DFT results

- regular Hf-O bond near the interface of orthorhombic HfO2(100) on amorphous SiO2, 0.6 Å into the orthorhombic HfO2 from interface 1, total charge 0, reaction: Hf-O + H2 → Hf-H + H-O: r2SCAN+rVV10 (remark: one path at one site in one model; not checked against measurements) initial-state energy on the reaction path, measured from the bare neutral site and isolated H2 -0.02 eV, transition-state energy relative to the isolated neutral site and gas-phase H2 1.68 eV, energy of the final state with respect to the neutral site plus free H2 0.88 eV
- a regular Si-O bond near the interface of HfO2 on Si(001), 0.4 Å into the Si from interface 1, the upper (001) face of Si against HfO2, total charge 0, reaction: Si-O + H2 → Si-H + H-O: r2SCAN+rVV10 (remark: one path at one site in one model; not checked against measurements) initial-state energy on the reaction path, measured from the bare neutral site and isolated H2 0.30 eV, transition-state energy relative to the isolated neutral site and gas-phase H2 2.43 eV, energy of the final state with respect to the neutral site plus free H2 2.32 eV
- interfacial O vacancy in La-doped HfO2/SiO2 on Si(001), 1.0 Å into the amorphous HfO2 from interface 2, the first interface of SiO2 with HfO2, total charge 0, reaction: the O vacancy + H2 → 2 H on its cations: DFT-r2SCAN (remark: one path at one site in one model; not checked against measurements) initial-state energy on the reaction path, measured from the bare neutral site and isolated H2 0.16 eV, transition-state energy relative to the isolated neutral site and gas-phase H2 0.60 eV, energy of the final state with respect to the neutral site plus free H2 -0.48 eV
- regular Al-O bond near the interface of Al2SiO5 on GaN(0001), 1.4 Å into the amorphous Al2SiO5 from interface 1, the Ga face, (0001), of GaN against Al2SiO5, total charge 0, reaction: Al-O + H2 → Al-H + H-O: HISS (remark: one path at one site in one model; the bonds that change differ from those named; not checked against measurements) initial-state energy on the reaction path, measured from the bare neutral site and isolated H2 0.58 eV, transition-state energy relative to the isolated neutral site and gas-phase H2 3.33 eV, energy of the final state with respect to the neutral site plus free H2 2.61 eV
- near-interface regular Al–O bond, a-Al2O3 on a-SiO2, 0.1 Å into the amorphous Al2O3 from interface 2, total charge 0, reaction: Al-O + H2 → Al-H + H-O: DFT-HSE06 (remark: one path at one site in one model; the bonds that change differ from those named; not checked against measurements) initial-state energy on the reaction path, measured from the bare neutral site and isolated H2 0.59 eV, energy of the final state with respect to the neutral site plus free H2 1.28 eV
- near-interface Si-O bond (regular, non-defective) in SiO2 on polar-face Al0.25Ga0.75N, 1.4 Å into the amorphous SiO2 from interface 2, the N face, (000-1), of Al0.25Ga0.75N against SiO2, total charge 0, reaction: Si-O + H2 → Si-H + H-O: HISS (remark: one path at one site in one model; the bonds that change differ from those named; the reactants have a lower arrangement; not checked against measurements) initial-state energy on the reaction path, measured from the bare neutral site and isolated H2 0.05 eV